First-principles data

Calculations on GaAu2CoSc4 [#166] with r2SCAN+rVV10 yield a density of states within about 0.2 eV of the Fermi energy of 0.604 states/eV per atom.
Calculations on V3Hf3GeSi2 [#189] with DFT-LDA yield a density of states within about 0.2 eV of the Fermi energy of 1.108 states/eV per atom, a spin polarisation of the electronic states near the Fermi level of 27.14 % and a largest atomic spin magnetic moment of 0.288 μ_B.
With r²SCAN, we obtain for NbMn3Te4 [P-43m] a density of states within about 0.2 eV of the Fermi energy of 0.628 states/eV per atom, a spin polarisation of the electronic states near the Fermi level of -100 % and a largest atomic spin magnetic moment of 4.146 μ_B.
With HSE03, we obtain for Co2NbSi [#225] a density of states within about 0.2 eV of the Fermi energy of 0.255 states/eV per atom, a spin polarisation of the electronic states near the Fermi level of 85.93 % and a largest atomic spin magnetic moment of 1.530 μ_B.
With r²SCAN, we obtain for Co5Al3 [Cmmm] a density of states within about 0.2 eV of the Fermi energy of 0.254 states/eV per atom, a spin polarisation of the electronic states near the Fermi level of 44.95 % and a largest atomic spin magnetic moment of 2.165 μ_B.
With LDA+SOC, we obtain for TiNb2Mn3 [P4/mmm] (remark: doubtful: the average over energy may be far from the value at the Fermi level itself, and can even change the other way) a density of states within about 0.2 eV of the Fermi energy of 0.781 states/eV per atom.
With AM05, we obtain for MnFe2Pt2Pd [P4/mmm] a density of states within about 0.2 eV of the Fermi energy of 0.738 states/eV per atom, a spin polarisation of the electronic states near the Fermi level of -34.47 % and a largest atomic spin magnetic moment of 3.529 μ_B.
Calculations on SnHf3 [#221] with vdW-DF-cx yield a density of states within about 0.2 eV of the Fermi energy of 0.935 states/eV per atom and an average Fermi velocity of 3.127 10⁵ m/s.
Calculations on cupric selenide [#87] with HSE yield a density of states within about 0.2 eV of the Fermi energy of 0.282 states/eV per atom.
With r²SCAN, we obtain for FeRh8 [#139] (at 4 GPa) a density of states within about 0.2 eV of the Fermi energy of 1.212 states/eV per atom, a spin polarisation of the electronic states near the Fermi level of 19.87 % and a largest atomic spin magnetic moment of 3.194 μ_B.
Calculations on Zr4InGa [C2/m] with BLYP (remark: doubtful: the average over energy may be far from the value at the Fermi level itself, and can even change the other way) yield a density of states within about 0.2 eV of the Fermi energy of 0.769 states/eV per atom.
Calculations on InTa4C2As [#187] with MS-B86bl yield a density of states within about 0.2 eV of the Fermi energy of 0.365 states/eV per atom.